Simulation summary

| crystal | space group | theory | heat of formation [eV/atom] |
|---|---|---|---|
| Zr4Rh5Ir | C2/m | r²SCAN | -0.87 |
| hexagonal In3CoSr2 | P63/mmc | r²SCAN | -0.28 |
| triclinic PuCuH2Cl8 | P-1 | r2SCAN+U+rVV10 | -1.21 |
| orthorhombic Rh7La3P2 | Cmmm | r²SCAN | -0.99 |
| monoclinic PoI | C2/m | r2SCAN+rVV10 | -0.15 |
| PdPtAg2 | R3m | r²SCAN | -0.07 |
| monoclinic Bi4La3Sr | P2/c | r2SCAN+rVV10 | -1.18 |
| cubic SnInCu | F-43m | r²SCAN | -0.01 |
| monoclinic AgClF | C2/c | r²SCAN | -0.93 |
| monoclinic PdCeTlSe3 | P21/m | r2SCAN+rVV10 | -1.08 |
| orthorhombic Zn2Pd4Ca | Fmmm | r²SCAN | -0.55 |
| triclinic Co2AgCsCl8 | P1 | r2SCAN+U+rVV10 | -0.99 |